r2SCAN+rVV10//rev-vdW-DF2 run on NH-covered Si-terminated IrSi(011) (cell axes b < a < c), lateral cell area: 1.57 nm² (remark: not checked against measurements; lies above a mixture of thinner and denser layers in rev-vdW-DF2) finished: average formation energy per adsorbate with respect to NH3 and H2 gases, 2.5 adsorbates/nm² = 0.35 eV, average formation energy per adsorbate with respect to NH3 and H2 gases, 5.1 adsorbates/nm² = 0.31 eV, average formation energy per adsorbate with respect to NH3 and H2 gases, 7.6 adsorbates/nm² = 0.27 eV
RPBE//rev-vdW-DF2 run on adsorbed CH on the Co/Si-terminated (110) surface of CoSi2, lateral cell area: 1.21 nm² (remark: not checked against measurements; the surface itself rearranges) finished: average formation energy per adsorbate with respect to CH4 and H2 gases, 9.9 adsorbates/nm² = 1.72 eV, average formation energy per adsorbate with respect to CH4 and H2 gases, 12.4 adsorbates/nm² = 2.12 eV